orthorhombic HfVC (Fmmm) was studied in DFT (r2SCAN), where its DOS near E_F (about ±0.2 eV) equals 0.586 states/eV per atom, its polarization-averaged intraband plasma energy equals 4.316 eV and its ρ_0λ averaged over transport directions equals 10.81 10⁻¹⁶ Ω m². monoclinic AlIn₂Se₂P₂ (C2/m) was studied in DFT (PBEsol), where its DOS near E_F (about ±0.2 eV) equals 0.433 states/eV per atom. rhombohedral Ca₂Rh₃In (R3̄m) was studied in hybrid DFT (HSE06), where its DOS near E_F (about ±0.2 eV) equals 0.394 states/eV per atom, its G_VRH equals 43.98 GPa, its modulus of elasticity (Hill average) equals 116.1 GPa, its elastic constant C11 equals 166.8 GPa, its elastic constant C12 equals 66.76 GPa and its elastic constant C13 equals 75.72 GPa. Within DFT (PBEsol), trigonal Sc₂Pt₃Zn (P3̄m1) is found to have a DOS near E_F (about ±0.2 eV) of 0.510 states/eV per atom, an elastic constant C11 of 213.3 GPa, an elastic constant C12 of 142.4 GPa, an elastic constant C13 of 115.0 GPa, an elastic constant C33 of 251.4 GPa and an elastic constant C44 of -7.90 GPa. Within HSE12s, orthorhombic TiAgZnGa (Pmmm) is found to have a DOS near E_F (about ±0.2 eV) of 0.426 states/eV per atom and a mean Fermi velocity ⟨v_F⟩ of 5.241 10⁵ m/s. GaAlNAs (R3m) was studied in DFT (LDA), where its DOS near E_F (about ±0.2 eV) equals 0.155 states/eV per atom and its mean Fermi velocity ⟨v_F⟩ equals 5.109 10⁵ m/s. Mn2CoGa (F-43m) (+2.4% biaxial strain in the (111) plane) was studied in LAK, where its DOS near E_F (about ±0.2 eV) equals 0.670 states/eV per atom, its mean Fermi velocity ⟨v_F⟩ equals 3.280 10⁵ m/s, its spin polarisation in the vicinity of the Fermi level equals -43.00 % and its maximum local spin moment equals 3.692 Bohr magnetons. Within DFT (r2SCAN), rhombohedral Sn₄GeSi₃ (R3m) (under +4.5% shear between [11̄00] and [0001]) (remark: doubtful) is found to have a DOS near E_F (about ±0.2 eV) of 0.167 states/eV per atom. Within DFT (r2SCAN), hexagonal Pt₃Al (P6̄m2) is found to have a DOS near E_F (about ±0.2 eV) of 0.431 states/eV per atom, a polarization-averaged intraband plasma energy of 6.537 eV, a free-carrier plasma energy in the ab plane of 7.190 eV, a Drude ħω_p (c-axis component) of 4.981 eV, a ρ_0λ averaged over transport directions of 8.880 10⁻¹⁶ Ω m² and a bulk resistivity × MFP, basal plane of 7.092 10⁻¹⁶ Ω m². Within r2SCAN+D3(BJ), tetragonal TaAu₆Al (P4/mmm) is found to have a DOS near E_F (about ±0.2 eV) of 0.295 states/eV per atom. tetragonal Nb₃Au₂ (I4/mmm) (+1.2% biaxial strain parallel to (001)) was studied in r2SCAN+rVV10, where its DOS near E_F (about ±0.2 eV) equals 0.640 states/eV per atom. Within DFT (r2SCAN), orthorhombic ZnAsTe (Pmn2₁) (in the CoAsTe lattice) is found to have a DOS near E_F (about ±0.2 eV) of 0.369 states/eV per atom, a polarization-averaged intraband plasma energy of 5.695 eV and a ρ_0λ averaged over transport directions of 12.89 10⁻¹⁶ Ω m². cubic PtAg₃ (Pm3̄m) (under an applied pressure of 4 GPa) was studied in DFT (PBEsol) (remark: doubtful), where its DOS near E_F (about ±0.2 eV) equals 0.302 states/eV per atom. Ni3Cu2Ge (Cmmm) was studied in HSEsol, where its DOS near E_F (about ±0.2 eV) equals 0.260 states/eV per atom. FeNi3S4 (P-43m) was studied in DFT (PBEsol), where its DOS near E_F (about ±0.2 eV) equals 0.580 states/eV per atom, its spin polarisation in the vicinity of the Fermi level equals 50.28 %, its G_VRH equals 28.82 GPa, its modulus of elasticity (Hill average) equals 73.63 GPa, its elastic constant C11 equals 106.6 GPa and its elastic constant C12 equals 29.47 GPa. hexagonal Ti₄AuC₂Sb (P6̄m2) was studied in DFT (r2SCAN), where its DOS near E_F (about ±0.2 eV) equals 0.585 states/eV per atom.